{"formula": "V_O near the interface of orthorhombic HfO2 with its (100) face on amorphous SiO2", "case": "0.3 Å into the orthorhombic HfO2 from interface 1, at a site bonded to 2 Hf + 1 Si", "xc": "HSE06", "remark": "one site in one model; a metastable level; includes a wider rearrangement of the stack; this method missed its lab check; includes rebonding", "vertical level for charge +1 → +2 above the VBM of orthorhombic HfO2 [eV]": 1.19, "relaxation energy after the vertical transition from charge +1 to +2 [eV]": 3.49, "ΔQ (+2/+1) [amu^½ Å]": 8.6}
{"formula": "an O vacancy near the interface of orthorhombic HfO2(100) on amorphous Al2O3", "case": "0.8 Å into the orthorhombic HfO2 from interface 1, at a site bonded to 1 Al + 2 Hf", "xc": "HSE06", "remark": "one site in one model; this method missed its lab check; includes rebonding", "vertical level for charge +2 → +1 above the VBM of orthorhombic HfO2 [eV]": 5.78, "relaxation energy after the vertical transition from charge +2 to +1 [eV]": 1.26, "vertical level for charge +1 → +2 above the VBM of orthorhombic HfO2 [eV]": 2.94, "relaxation energy after the vertical transition from charge +1 to +2 [eV]": 1.58, "ΔQ (+2/+1) [amu^½ Å]": 4.6}